{"compound": "dissociation of adsorbed CH₃NHCH into adsorbed CH₃NHC and H on Ru(0001)", "method": "r²SCAN+rVV10//rev-vdW-DF2", "remark": "the same calculation in rev-vdW-DF2 missed its lab check", "forward barrier Ea,fwd, referenced to the adsorbed reactant [eV]": 0.02}
{"compound": "Ir–hfac bond cleavage on Ir(111) (Ir(hfac)(CO)₂* → Ir(CO)₂* + hfac*)", "system": "hfac: hexafluoroacetylacetonate", "method": "rev-vdW-DF2", "remark": "this method missed its lab check; DFT didn't follow the whole path", "forward barrier Ea,fwd, referenced to the adsorbed reactant [eV]": 0.85, "transition-state energy referenced to the vapor-phase reactant [eV]": -2.00}
{"compound": "the reaction Al(CH3)2BrCl* → Al(CH3)BrCl* + CH3* on Al/Sc-terminated Al3Sc(111)", "method": "rev-vdW-DF2", "remark": "this method missed its lab check; only an estimate, as no saddle converged", "forward barrier Ea,fwd, referenced to the adsorbed reactant [eV]": 0.59}
{"compound": "the reaction SiCl(CH3)3* → SiCl(CH3)2* + CH3* on Mo(110)", "method": "r²SCAN+rVV10//rev-vdW-DF2", "remark": "the same calculation in rev-vdW-DF2 missed its lab check; the path may rise further; only an estimate, as no saddle converged; a reactant or product has no intact minimum; further bonds break past the saddle", "forward barrier Ea,fwd, referenced to the adsorbed reactant [eV]": 0.42, "transition-state energy referenced to the vapor-phase reactant [eV]": -0.37}